First-principles data

When a titanium atom occupying a hafnium lattice site in m-hafnium dioxide (charge +1, spin 1/2, about C1 symmetry, nucleus: Hf with 7 O at 2.03 to 2.23 Å, 2.23 Å from the atom with the most spin) is calculated with DFT-HSE06 (remark: hardly checked against measurements for such a metal; the isotropic part lacks core polarization), the isotropic ¹⁷⁷Hf hyperfine coupling a is -14.0 MHz and the axial ¹⁷⁷Hf hyperfine coupling b (A∥ = a + 2b) is -0.66 MHz. We ran DFT-HSE06 on a vacancy on the oxygen sublattice neighboring a hydrogen interstitial defect in HfZrO4 (hafnium zirconate) (Pc) (polar orthorhombic phase, Hf and Zr in alternate (001) planes, charge -2, spin 1/2, on the O site with 1 Hf and 2 Zr at a mean 2.11 Å, about C1 symmetry, nucleus: Hf with 7 O at 2.02 to 2.28 Å, 3.39 Å from the atom with the most spin) (remark: hardly checked against measurements for such a metal; the isotropic part lacks core polarization) and found that its isotropic ¹⁷⁷Hf hyperfine coupling a is -5.98 MHz and its axial ¹⁷⁷Hf hyperfine coupling b (A∥ = a + 2b) is -0.55 MHz. We ran r²SCAN on HSE06 geometries on a vacancy on the hafnium sublattice in hafnon (hafnium(IV) silicate) (charge -1, spin 1/2, about C1 symmetry, nucleus: Hf with 8 O at 2.09 to 2.28 Å, 4.23 Å from the atom with the most spin) (remark: this charge is never the stable one; the isotropic part lacks core polarization) and found that its isotropic ¹⁷⁷Hf hyperfine coupling a is -1.17 MHz and its axial ¹⁷⁷Hf hyperfine coupling b (A∥ = a + 2b) is 0.14 MHz.